First-principles data

At the r2SCAN+rVV10//rev-vdW-DF2 level, SiCl2(CH3)2* on Ir(111) (remark: the same calculation in rev-vdW-DF2 missed its lab check) shows a ΔE_ads (negative for stable adsorption) of -0.76 eV and an energy of formation from CH4(g), SiH4(g), HCl(g) and H2(g) of -2.26 eV.
According to rev-vdW-DF2, SiH2 adsorbed on bare RuAl(110) (coverage 1.00 per nm², intact) (remark: the same calculation in r2SCAN+rVV10 missed its lab check; at best metastable, as a reacted form is lower in r2SCAN+rVV10) has a binding energy to the surface (negative if bound) of -3.92 eV.
At the RPBE-D3//r2SCAN+rVV10 level, CHF3 adsorbate on a substrate-free WSe2 monolayer (undissociated, 0.66 molecules/nm²) (remark: not checked against measurements) shows a binding energy to the surface (negative if bound) of -0.17 eV.
At the vdW-DF2 level, SiPh(OMe)3 adsorbed on bare Cu(111) (undissociated, 0.67 molecules/nm²) (remark: the same calculation in r2SCAN+rVV10 missed its lab check) shows a binding energy to the surface (negative if bound) of -0.83 eV.
At the rev-vdW-DF2//r2SCAN+rVV10 level, Si(100)-(2×1) with one NH2 and one H on each dimer (NH2 all on the same side of the row) and adsorbed TaCl5 (undissociated, 0.85 molecules/nm²) (remark: not checked against measurements) shows a binding energy to the surface (negative if bound) of -1.49 eV.
According to RPBE-D3//r2SCAN+rVV10, pyrrole adsorbed on α-cristobalite SiO2(101) with 2.4 OSiMe3 and 2.4 OH per nm² (coverage 0.61 per nm², intact) (remark: not checked against measurements; one of several forms of this termination) has a binding energy to the surface (negative if bound) of -0.60 eV.
According to r2SCAN+rVV10//rev-vdW-DF2, C2H4 adsorbate on IrSi(011) with Si termination, indexed with axes b < a < c (remark: the same calculation in rev-vdW-DF2 missed its lab check) has a ΔE_ads (negative for stable adsorption) of -1.43 eV and a formation energy with CH4(g) and H2(g) as reference states of 1.18 eV.
At the ωB97M-V//r2SCAN+rVV10 level, Si2Cl6 on F-terminated wurtzite ZnO(10-10), 11.9 F per nm² (undissociated, 0.75 molecules/nm²) (remark: not checked against measurements; the surface is metastable, as it has a lower form; at best metastable, as a reacted form is lower in r2SCAN+rVV10) shows a binding energy to the surface (negative if bound) of -0.76 eV.
At the RPBE-D3//r2SCAN+rVV10 level, F2 adsorbed on Si0.5Ge0.5(100)-(2×1), with one Cl on each dimer atom (coverage 0.82 per nm², intact) (remark: not checked against measurements; one random arrangement of the alloy; at best metastable, as a reacted form is lower in r2SCAN+rVV10) shows a binding energy to the surface (negative if bound) of -0.08 eV.
According to r2SCAN+rVV10, CF2 on NH-covered TiN(111) (θ = 1 ML NH, next-layer N sites) (undissociated, 1.08 molecules/nm²) (remark: not checked against measurements; an idealized termination; at best metastable, as a reacted form is lower in r2SCAN+rVV10) has a binding energy to the surface (negative if bound) of -1.43 eV.
According to ωB97M-V//r2SCAN+rVV10, BCl3 adsorbed at the bare (-111) face of monoclinic ZrO2 (undissociated, 0.75 molecules/nm²) (remark: not checked against measurements) has a binding energy to the surface (negative if bound) of -3.01 eV.
At the HSE06-D3//r2SCAN+rVV10 level, (3-dimethylaminopropyl)dimethylindium adsorbed on hydroxylated α-Al2O3(0001), with 15.3 bridging OH per nm² (undissociated, 0.73 molecules/nm²) (remark: not checked against measurements) shows a binding energy to the surface (negative if bound) of -0.91 eV.
According to RPBE-D3//r2SCAN+rVV10, HCOOH adsorbate on a clean MgO(100) substrate (undissociated, 0.71 molecules/nm²) (remark: at best metastable, as a reacted form is lower in r2SCAN+rVV10) has a binding energy to the surface (negative if bound) of -0.25 eV.
At the rev-vdW-DF2 level, adsorbed C2H2 on the silicon-terminated (210) surface of TiSi (indexed with b < c < a) (remark: this method missed its lab check) shows a ΔE_ads (negative for stable adsorption) of -2.58 eV and a formation energy with CH4(g) and H2(g) as reference states of 1.92 eV.
According to vdW-DF2, MoCl5 on clean Mo(110) (undissociated, 0.89 molecules/nm²) (remark: the same calculation in r2SCAN+rVV10 missed its lab check; at best metastable, as a reacted form is lower in r2SCAN+rVV10) has a binding energy to the surface (negative if bound) of -4.82 eV.
According to HSE06-D3//r2SCAN+rVV10, atomic O adsorbed on hydroxylated tetragonal SrTiO3(001), SrO-ended, with 3.3 OH that bridge two Sr and 3.3 lattice OH per nm² (coverage 0.83 per nm²) (remark: not checked against measurements; the real surface's reconstruction is left out; the surface is metastable, as it has a lower form; a bond of the surface opens) has a binding energy to the surface (negative if bound) of -2.40 eV and an adsorption energy using one-half the total energy of free O2 as the zero of 0.32 eV.